{"compound": "cubic GaP", "system": "defect pair of the gallium vacancy and the phosphorus vacancy, minimum-energy configuration at every charge state", "method": "r²SCAN", "remark": "not checked against measurements", "lowest eigenvalue of the elastic dipole tensor in charge state 0 (positive for lattice expansion) [eV]": -3.0, "intermediate principal elastic dipole component, charge 0 (sign convention: positive = expansive) [eV]": 2.1, "largest principal value of the elastic dipole tensor in charge state 0 (positive for lattice expansion) [eV]": 2.1}
{"compound": "wurtzite AlN", "space_group": "P6₃mc", "system": "carbon on the nitrogen site, minimum-energy configuration at every charge state", "method": "r²SCAN", "remark": "not checked against measurements", "lowest principal elastic dipole moment at charge -1 and E_F = E_v (positive sign: defect expands the lattice) [eV]": -0.9, "intermediate principal value of the elastic dipole tensor (positive = expansive) for charge state -1, Fermi level at the VBM [eV]": 9.6, "highest principal component of the elastic dipole tensor, P_max (charge state -1, Fermi level at the valence band maximum, positive for expansion of the host) [eV]": 9.6}
{"compound": "wurtzite GaN", "system": "defect pair of fluorine on the nitrogen site and interstitial hydrogen, minimum-energy configuration at every charge state", "method": "r²SCAN", "remark": "not checked against measurements", "lowest principal elastic dipole moment at charge +1 and E_F = E_v (positive sign: defect expands the lattice) [eV]": 7.3, "intermediate principal value of the elastic dipole tensor (positive = expansive) for charge state +1, Fermi level at the VBM [eV]": 9.6, "highest principal component of the elastic dipole tensor, P_max (charge state +1, Fermi level at the valence band maximum, positive for expansion of the host) [eV]": 16.9}
{"compound": "rutile GeO2", "space_group": "P42/mnm", "system": "As on Ge's site next to a vacancy of Ge, in its lowest form at each charge", "method": "HSEsol", "remark": "the supercell may bias an open shell's anisotropy; not checked against measurements", "lowest principal elastic dipole moment at charge -2 and E_F = E_v (positive sign: defect expands the lattice) [eV]": -0.2, "intermediate principal value of the elastic dipole tensor (positive = expansive) for charge state -2, Fermi level at the VBM [eV]": 8.0, "highest principal component of the elastic dipole tensor, P_max (charge state -2, Fermi level at the valence band maximum, positive for expansion of the host) [eV]": 9.1}
{"compound": "zinc-blende AlAs", "space_group": "F-43m", "system": "interstitial O, in the lowest form on its migration path", "method": "HSE06", "remark": "a rival form or path lies close; not checked against measurements", "lowest eigenvalue of the elastic dipole tensor in charge state 0 (positive for lattice expansion) [eV]": 2.5, "intermediate principal elastic dipole component, charge 0 (sign convention: positive = expansive) [eV]": 2.9, "largest principal value of the elastic dipole tensor in charge state 0 (positive for lattice expansion) [eV]": 13.3}
{"compound": "monoclinic HfZrO₄", "space_group": "Pc", "system": "defect pair of tungsten on the hafnium site and interstitial hydrogen, alloy with ordered site occupancies, energetically preferred defect structure taken separately for each charge", "method": "r²SCAN", "remark": "the supercell may bias an open shell's anisotropy; not checked against measurements", "lowest principal elastic dipole moment at charge +1 and E_F = E_v (positive sign: defect expands the lattice) [eV]": -5.2, "intermediate principal value of the elastic dipole tensor (positive = expansive) for charge state +1, Fermi level at the VBM [eV]": 0.3, "highest principal component of the elastic dipole tensor, P_max (charge state +1, Fermi level at the valence band maximum, positive for expansion of the host) [eV]": 2.2}
{"compound": "beta-Ga2O3", "space_group": "C2/m", "system": "F on O's site next to interstitial H, in its lowest form at each charge", "method": "r²SCAN", "remark": "the pair may not be bound; not checked against measurements", "lowest principal elastic dipole moment at charge +2 and E_F = E_v (positive sign: defect expands the lattice) [eV]": 0.9, "intermediate principal value of the elastic dipole tensor (positive = expansive) for charge state +2, Fermi level at the VBM [eV]": 6.2, "highest principal component of the elastic dipole tensor, P_max (charge state +2, Fermi level at the valence band maximum, positive for expansion of the host) [eV]": 6.6}
{"compound": "3C-SiC", "space_group": "F-43m", "system": "interstitial hydrogen, at the global minimum of its migration energy profile", "method": "PBEsol", "remark": "not checked against measurements", "lowest principal elastic dipole moment at charge +1 and E_F = E_v (positive sign: defect expands the lattice) [eV]": -1.1, "intermediate principal value of the elastic dipole tensor (positive = expansive) for charge state +1, Fermi level at the VBM [eV]": 4.6, "highest principal component of the elastic dipole tensor, P_max (charge state +1, Fermi level at the valence band maximum, positive for expansion of the host) [eV]": 4.6}